GaCuZr4 (space group I422), Ga_Zr[0], 24-atom host supercell / DFT (r2SCAN) / density of states within about 0.4 eV of the Fermi level 0.903 states/eV per atom